Computed values

compound & system & theory & remark & result \\
\hline
surface reaction NH(ads) → H(ads) + N(ads) on Al/Ir-terminated IrAl(110) & - & rev-vdW-DF2 & this method missed its lab check & forward activation barrier from the adsorbed reactant 1.52 eV \\
dissociation of adsorbed CH₃N(CH₂)CH₂CHN(CH₃)CH₃ into adsorbed CH₃N(CH₂)CH₂CHN(CH₂)CH₃ and H on the Co/Si-terminated CoSi(100) surface & - & rev-vdW-DF2 & this method missed its lab check & forward activation barrier from the adsorbed reactant 0.79 eV \\
the reaction SiHCl3* → SiCl3* + H* on Ni/Si-terminated NiSi(111) precovered with 2.6 Si per nm² & 1.16 nm² cell & RPBE//rev-vdW-DF2 & the reactant is unbound in this method, so this means little & forward activation barrier from the adsorbed reactant 0.74 eV \\
surface reaction WO(OH)_ads → WO_ads + OH_ads on tetragonal WSi₂(112), Si termination & - & RPBE//rev-vdW-DF2 & - & forward activation barrier from the adsorbed reactant 0.30 eV \\
reaction cyclo[CCHCHCHCHCH]* → CHCHCHCHCHC* on Al-terminated γ-TiAl(110) & - & rev-vdW-DF2 & this method missed its lab check & forward activation barrier from the adsorbed reactant 0.57 eV \\
chlorine transfer from adsorbed SiCl₃OCH(CH₂N(CH₃)₂)(CH₃) to the Ni-terminated δ-Ni₂Si(100) surface (b < a < c cell) leaving adsorbed SiCl₂OCH(CH₂N(CH₃)₂)(CH₃) & - & rev-vdW-DF2 & this method missed its lab check; it probably has a faster way to split; DFT didn't follow the whole path & forward activation barrier from the adsorbed reactant 0.24 eV; ETS relative to the gas-phase reactant -1.49 eV \\
the reaction RhCl2* → RhCl* + Cl* on Rh(211) precovered with 3.7 Cl per nm² & 1.07 nm² cell & rev-vdW-DF2 & this method missed its lab check on clean surfaces' barriers & forward activation barrier from the adsorbed reactant 0.32 eV; activation barrier for the back reaction starting from separately adsorbed products 0.29 eV; transition-state energy relative to that on the clean surface, both referenced to the gas phase 0.70 eV \\
decomposition of surface-bound CH₃OH to surface-bound CH₃O and hydrogen adatom on Mo(321) & - & optB88-vdW//rev-vdW-DF2 & the same calculation in rev-vdW-DF2 missed its lab check & forward activation barrier from the adsorbed reactant 0.32 eV; ETS relative to the gas-phase reactant -0.73 eV \\
TiF* → Ti* + F* on the Si,Ti-terminated (0001) face of Ti₅Si₃ & - & r2SCAN+rVV10//rev-vdW-DF2 & the same calculation in rev-vdW-DF2 missed its lab check; run without spin, with rev-vdW-DF2's change with spin added & forward activation barrier from the adsorbed reactant 0.80 eV \\
CH₃O* -> CH₃* + O* on PtSi(011) with Si termination, in the b < a < c setting & - & r2SCAN+rVV10//rev-vdW-DF2 & the same calculation in rev-vdW-DF2 missed its lab check & forward activation barrier from the adsorbed reactant 2.30 eV \\
the reaction CHNH* → HCN* + H* on N-terminated ε-TaN(10-11) & - & optB88-vdW//rev-vdW-DF2 & the same calculation in rev-vdW-DF2 missed its lab check & forward activation barrier from the adsorbed reactant 1.22 eV \\
the reaction TiH(CH3)Cl2* → Ti(CH3)Cl2* + H* on Al-terminated Al3Ti(110) & - & rev-vdW-DF2 & this method missed its lab check & forward activation barrier from the adsorbed reactant 0.82 eV \\
SiHCl₂* → SiHCl* + Cl* on the Si-terminated (10-11) surface of hexagonal MoSi₂ & - & rev-vdW-DF2 & this method missed its lab check & forward activation barrier from the adsorbed reactant 0.04 eV \\
the reaction CH3OH* → CH3* + OH* on Ni(111) & - & r2SCAN+rVV10//rev-vdW-DF2 & the same calculation in rev-vdW-DF2 missed its lab check & forward activation barrier from the adsorbed reactant 1.74 eV; ETS relative to the gas-phase reactant 0.99 eV \\
elementary step *MoF → *Mo + *F on the Si-terminated (110) surface of Mo₃Si & - & rev-vdW-DF2 & this method missed its lab check; the saddle has no imaginary mode on a rigid slab; an earlier saddle may be higher & forward activation barrier from the adsorbed reactant 1.07 eV \\
CoCl_ads → Co_ads + Cl_ads on the (0001) surface of cobalt & - & RPBE//rev-vdW-DF2 & the saddle has no imaginary mode on a rigid slab & forward activation barrier from the adsorbed reactant 0.50 eV \\